- AlH<sub>3</sub>(N(CH<sub>3</sub>)<sub>3</sub>) on the Al-terminated NiAl(100) surface: RPBE//rev-vdW-DF2 (remark: the same calculation in rev-vdW-DF2 missed its lab check) adsorption energy E<sub>ads</sub> (negative = bound) -1.94 eV, formation energy w.r.t. Al(s) + CH<sub>4</sub>(g) + NH<sub>3</sub>(g) + H<sub>2</sub>(g) 1.43 eV
- CH2CHCH2-precovered Mo(110) (2.7 CH2CHCH2 per nm²) with adsorbed (CH3)2NNH2, cell cross-section 1.12 nm^2: RPBE//rev-vdW-DF2 (remark: the same calculation in rev-vdW-DF2 missed its lab check on clean surfaces) adsorption energy E<sub>ads</sub> (negative = bound) 0.04 eV, weakening of adsorption relative to the clean surface (positive if weaker) 0.65 eV
- RuCp2 adsorbed on hydroxylated α-Al2O3(1-102), with 4.1 terminal OH and 4.1 bridging OH per nm², adsorbed without dissociation, 0.82/nm²: rev-vdW-DF2//r2SCAN+rVV10 (remark: not checked against measurements) adsorption energy (negative if bound) -0.70 eV
- HBr adsorbed on bare zinc-blende ZnS(110), coverage 0.82 per nm², intact: rev-vdW-DF2//r2SCAN+rVV10 (remark: the same calculation in r2SCAN+rVV10 missed its lab check; at best metastable, as a reacted form is lower in r2SCAN+rVV10) adsorption energy (negative if bound) -0.35 eV